Computed values

At the PET-OMat-S (machine-learned potential) level, HgZnTe2 (space group P-4m2) shows a lowest ω_opt(Γ) (< 0 if imaginary) of 31.73 cm-1. According to LDA, Br₆CdPb₂ (space group P3m1) has a lowest ω_opt(Γ) (< 0 if imaginary) of 16.59 cm-1.